{"formula": "ordered InP₀.₅As₀.₅", "sg": "No. 160", "xc": "DFT (PBE)", "lowest ω_opt(Γ) (< 0 if imaginary) [1/cm]": 47.86}
{"formula": "HgLi₆Cl₈", "sg": "No. 225", "xc": "DFT (PBE)", "lowest ω_opt(Γ) (< 0 if imaginary) [1/cm]": 57.93}
{"formula": "O3-type CrNaS₂", "sg": "No. 166", "case": "-3% biaxial strain in the (0001) plane, other dimensions held", "xc": "DFT (PBEsol)", "lowest ω_opt(Γ) (< 0 if imaginary) [1/cm]": 159.2}
{"formula": "Ga₂AlIn₃P₆", "sg": "No. 157", "xc": "PET-OMAD-S (machine-learned potential)", "lowest ω_opt(Γ) (< 0 if imaginary) [1/cm]": 59.08}
{"formula": "monoclinic InSe", "sg": "No. 12", "xc": "optB88-vdW", "lowest ω_opt(Γ) (< 0 if imaginary) [1/cm]": 53.86}
{"formula": "AgYOS", "sg": "No. 119", "case": "at 2 GPa", "xc": "DFT (PBE)", "lowest ω_opt(Γ) (< 0 if imaginary) [1/cm]": -243.9}
{"formula": "Zn₃Ca₂O₅", "sg": "No. 160", "xc": "MACE-MPA-0 (machine-learned potential)", "lowest ω_opt(Γ) (< 0 if imaginary) [1/cm]": 24.07}
{"formula": "TiZr₂TaSi₈", "sg": "No. 38", "xc": "PET-OMAD-S (machine-learned potential)", "lowest ω_opt(Γ) (< 0 if imaginary) [1/cm]": 127.2}